Calculated properties

Q: What does rev-vdW-DF2 give for Si3GeO8 in R-3?
A: The CBM effective mass is 0.37 m₀.

Task: estimate the r²SCAN result for Zr3CN2 in C2/m (C2/m ordered phase, 56% dissimilar pairs).
Answer: ρ 6.999 g/cm3, average nearest-neighbor distance 2.301 Å, unit cell dimension a 10.36 Å, unit-cell edge length b 4.626 Å, cell length c 6.551 Å and lattice parameter β (conventional cell) 108.4 °

Task: estimate the PBEsol result for Sr2NbSnO6 in I4/m.
Answer: cell volume per atom 13.7 Å3/atom

Q: What does LDA give for Zr2WHfSi4 in Pm?
A: The cell volume per atom is 15.9 Å3/atom.

Task: estimate the PBE result for TiCo2Al in P4/mmm.
Answer: magnetization M 0.26 μ_B/atom
In the lab, TiCo2Al (L2_1, Fm-3m) shows a saturation moment per atom of 0.175 μB.

Task: estimate the PBE+D3(BJ) result for HfSSe in P-3m1.
Answer: calculated Eg (direct) 0.983 eV

Q: What does revPBE give for Ni3Cu3Sb2 in Pmm2?
A: The DOS within ~0.2 eV of EF is 0.527 states/eV per atom.

Task: estimate the PBE result for cubic perovskite KMgF3 (-0.5% (110) biaxial strain).
Answer: energy difference ΔE with respect to the unstrained lattice 0.486 meV/atom and mean biaxial stress (tension positive) -0.724 GPa

Task: estimate the LDA result for a sheet of CdCl2 (+3% uniaxial strain in its plane, at right angles to a shortest lattice vector, other dimensions held).
Answer: calculated E_gap 3.78 eV

Q: What does PBE give for PtNi4Zn5 in C2/m (+3% [100] uniaxial strain, lateral dimensions fixed)?
A: The σ (uniaxial, tension positive) is 6.051 GPa.

Task: estimate the PW91 result for Nb3V3SnGe in Pmm2.
Answer: DOS within ~0.2 eV of EF 1.358 states/eV per atom

Q: What does Stillinger-Weber (force field) give for HgZnTe2 in R3m (+2.4% (11-20) biaxial strain)?
A: The lowest optical phonon frequency at Γ (imaginary shown as negative) is 46.22 cm⁻¹.

Task: estimate the BLYP result for hcp La (+2.4% [11-20] uniaxial strain, lateral dimensions fixed).
Answer: DOS within ~0.2 eV of EF 2.326 states/eV per atom, average Fermi velocity 2.862 10⁵ m/s, energy difference ΔE with respect to the unstrained lattice 3.415 meV/atom and σ (uniaxial, tension positive) 0.957 GPa

Task: estimate the PBE result for Fe7NiB4 in Amm2 (at 5 GPa).
Answer: DOS within ~0.4 eV of EF 0.766 states/eV per atom, DOS spin polarization near EF -15.83 % and maximum site-projected spin moment 1.985 Bohr magnetons

Task: estimate the PET-OMat-S (machine-learned potential) result for NiZnO2 in Cm (remark: not the ground state).
Answer: cell volume per atom 12.3 Å3/atom

Q: What does LDA give for Pb3SnTi2O9 in Cm (+1% strain applied along the [010] axis) (remark: doubtful: the cell may not be fully relaxed)?
A: The unit cell dimension a is 9.765 Å, the cell length c is 6.827 Å, the ρ is 8.704 g/cm3, the average nearest-neighbor distance is 2.015 Å, the minimum distance from O to its nearest neighbors is 1.806 Å and the longest O–neighbour distance in the first coordination sphere is 2.082 Å.